Simulation summary

DFT-HSE06 gives tetragonal ordered Na₀.₅Li₂.₅TeF (I4/mmm) a longitudinal speed of sound in a polycrystal of 4.617 km/s, a transverse speed of sound in a polycrystal of 2.777 km/s and an elastic Debye temperature of 365.0 K. DFT-r2SCAN gives the point defect Au_Zn in rhombohedral Zn₂SbNi₃O₈ (R3̄m) (site fraction 1/4) (remark: not the ground state) a lattice constant a of 5.920 Å, a lattice constant c of 15.09 Å, a mean distance from the doped site to its 4 nearest neighbours of 2.167 Å and a change in volume per atom of 2.309 %. DFT-PBEsol predicts that the point defect Cd_Zn in ZnAl₂O₄ spinel (site fraction 1/8) has a theoretical widest gap near the Fermi level of 3.775 eV and a theoretical gap between filled and empty levels of 3.775 eV. DFT-r2SCAN gives tetragonal ordered Mg₀.₂₅Zn₀.₆₂₅Cd₀.₁₂₅Se (I4̄m2) (dopants on mutually distant sites) an interaction energy of the pair (negative for attraction) of -0.033 eV. optB88-vdW gives beta-TaNO a theoretical widest gap near the Fermi level of 1.993 eV and a theoretical gap between filled and empty levels of 1.993 eV. Experiment gives TaNO (P21/c) a band gap of 2.4 eV (powder, metal-loaded photocatalyst). rVV10 gives the point defect S_Te (site 1 of 2) in trigonal Ta₂WSe₄Te₂ (P3m1) (site fraction 1/8) (remark: doubtful: the cells may differ in a second way, such as a distortion that only some of them made, so their differences needn't come from the stated change) a density of states within about 0.4 eV of the Fermi level of 0.559 states/eV per atom. DFT-PBEsol predicts that the (112̄0) surface plane of rhombohedral CdInSbS (R3m) (6.6 Å thick) has an electron affinity of 4.05 eV. rMS-RPBEl predicts that the neutral point defect V_Zr (8-fold site) in hexagonal Zr₅ZnSb₃ (P6₃/mcm) (pure-element reservoirs, 36-atom supercell) (remark: doubtful: it includes the strain energy of another functional's geometry) has a formation energy of 1.95 eV.